compound & system & theory & remark & result \\
\hline
SiOCH model surface of methylated a-SiO2 (2.8 Si-CH3/nm², 1.4 OH/nm²) & reaction O-H* + Mo(MeCp)(CO)2(NO) → O-Mo(CO)2(NO)* + MeCpH (Mo(MeCp)(CO)2(NO) = dicarbonyl(methylcyclopentadienyl)(nitrosyl)molybdenum), slab cell with a surface area of 1.45 nm² & ωB97M-V//r2SCAN+rVV10 & r2SCAN+rVV10 missed its lab check on barriers; one patch of a glass that a learned potential made; the slab may have a lower form & barrier height measured from the adsorbed state 1.68 eV; ETS relative to the separated reactants 0.75 eV \\
Si(100)-(2×1) fully terminated by H–Si–Si–NH2 dimers, all oriented the same way along the row & reaction NH2* + aniline → NHPh* + NH3 (surface group's replacement), lateral cell size 1.18 nm² & HSE06-D3(BJ)//r2SCAN+rVV10 & not checked against measurements & intrinsic activation energy (adsorbed state to transition state) 1.45 eV; TS energy relative to isolated reactants 0.76 eV; transition-state energy relative to the adsorbed products 1.40 eV; overall energy barrier including desorption (largest rise from any state to a subsequent one) 1.45 eV \\